Computed values

GaInN<sub>2</sub> [#26], V<sub>Ga</sub> center, in equilibrium with the host's decomposition products
functional: r2SCAN with HSE06 band edges
formation energy with Fermi level in mid gap: 4.75 eV

NiAs-type palladium monoantimonide(10-11) slab, outermost layer Sb, subsurface Pd
functional: DFT-r2SCAN
work function: 4.69 eV